Simulation summary

[r2SCAN+rVV10] Ag4Sn [I4/m]: formation enthalpy = 0.01 eV/atom
[PBEsol] CuSi [Immm]: V/N = 13.7 Å³/atom
[r2SCAN] Ca4Ti3O10 [Pbca]: static relative permittivity ε_r screening a point charge = 149.2
[the study of doping limits (r2SCAN, against HSE06's band edges)] SnTe [R3m]: n-type Fermi-level pinning position below the conduction band edge = 0.388 eV, p-type doping limit relative to the valence band maximum = -0.71 eV
[r2SCAN] chalcopyrite MgSiAs2, (110) facet (remark: on (110), C next to Si, H to As): adsorption energy ΔE_ads of CH4 dissociated into neighboring fragments, calculated with r2SCAN = -0.27 eV
[r2SCAN+rVV10] InAsTe3 [R3m]: V/N = 32.7 Å³/atom
[HSE06] TlGe3SbTe5 [Cm]: theoretical smallest direct gap = 0.44 eV, theoretical SOC-corrected band gap = 0.13 eV
[r2SCAN] Ti8O13 [R-3]: calculated density = 4.08 g/cm³, decomposition energy (negative if stable) = 29 meV/atom, cohesive energy = 6.73 eV/atom
[r2SCAN+rVV10] SiAs4Se8 [P1]: V/N = 26.2 Å³/atom
[r2SCAN] Ag5Ga2 [C2/c], (11-3) facet: WF = 4.39 eV
[r2SCAN] Cd8Zn3RuTe12 [P1]: calculated density = 5.77 g/cm³, decomposition energy (negative if stable) = 103 meV/atom, cohesive energy = 2.38 eV/atom
[HSE06] NaBeAs [P63/mmc]: theoretical band gap = 2.00 eV
[r2SCAN] MnFe2Ge3 [Cmmm], (001) facet (remark: on the MnFe2Ge side of (001), next to Fe and Mn): adsorption energy ΔE_ads of NH3 dissociated into neighboring fragments, calculated with r2SCAN = -0.81 eV
[py-sc-fermi, on r2SCAN's energies with HSE06's band edges] Ca2SnO4 [Pbam]: electron chemical potential at 700 K measured from the top of the valence band = 1.47 eV, log10 of the free hole concentration in cm⁻³ at 700 K = 10.7
[r2SCAN] LaTaO4 [Cmc21] (remark: no self-trapped carrier was found): energy gain on self-trapping of an excess electron = 0.00 eV
[r2SCAN] SrBrCl [F-43m]: compression modulus = 34 GPa
[r2SCAN] Pd3Sn4 [C2/m], point defect N_{i}: binding energy of an extra nitrogen atom to the host lattice = -1.57 eV, volume change on inserting one N atom = 8.6 Å^3, change in total magnetic moment of the cell on adding one N atom = 0.00 Bohr magnetons
[r2SCAN] C14 Laves phase KAu2 [P63/mmc], (10-12) surface: surface energy γ = 0.40 J/m^2
[r2SCAN] LiPbI3 [P-3]: theoretical band gap = 3.19 eV
[PBEsol] Ti2In2N [R-3m]: V/N = 16.1 Å³/atom
[G0W0@r2SCAN] SrEr2O4 [Pnma], atoms: as cut, against: water (remark: 4f levels left out): theoretical G0W0 band gap = 6.17 eV
[revTPSS] ThCo2Ni3 [Cmmm]: magnetization M = 0.50 μ_B/atom
[r2SCAN] A15 Mo3Si, (210) facet: surface energy γ = 2.90 J/m^2
[r2SCAN+rVV10] Y3ZrO6 [R-3], (21-34) facet: surface energy γ = 1.26 J/m^2